Calculated properties

Calculations on a defect pair of zirconium incorporated on the hafnium sublattice and lanthanum incorporated on the hafnium sublattice in hafnium oxide HfO₂ (space group Pca2₁) (charge 0, spin 1/2, about C1 symmetry, nucleus: Hf with 7 O at 2.01 to 2.32 Å, 2.09 Å from the atom with the most spin) with r²SCAN on HSE06 geometries (remark: a lower, rearranged state exists; the electron may be partly the host's own) yield a net spin on the atom (in its Voronoi cell) of -0.010 electrons.